[r²SCAN] hexagonal diamond Si, +2% (0001) biaxial strain: ε_⊥ (normal to the (0001) plane) = -0.563 %
[GGA-PBEsol] AlB2-type YB₂ in P6/mmm, -1.2% (0001) biaxial strain: ε_⊥ (normal to the (0001) plane) = 0.582 %
[GGA-PBEsol] ScGaN₂ in P3m1, -3% (0001) biaxial strain: ε_⊥ (normal to the (0001) plane) = 3.295 %
[GGA-PBEsol] BeZn₂S₂Se in P3m1, -1.5% (0001) biaxial strain: ε_⊥ (normal to the (0001) plane) = 0.881 %
[GGA-PBEsol] Rb₂PtC₂ in P-3m1, -1.5% (0001) biaxial strain: ε_⊥ (normal to the (0001) plane) = 0.093 %
[GGA-PBEsol] ZnO, +2.25% (0001) biaxial strain: ε_⊥ (normal to the (0001) plane) = -2.427 %
[GGA-PBEsol] InBPSb in R3m, +1.5% (0001) biaxial strain: ε_⊥ (normal to the (0001) plane) = -0.584 %
[GGA-PBEsol] MgZnO₂ in R-3m, +4.5% (0001) biaxial strain: ε_⊥ (normal to the (0001) plane) = -2.749 %
[GGA-PBEsol] Na3As-type Na₃P, -2% (0001) biaxial strain: ε_⊥ (normal to the (0001) plane) = 0.475 %
[GGA-PBEsol] alpha-GeTe, -2% (0001) biaxial strain: ε_⊥ (normal to the (0001) plane) = 1.910 %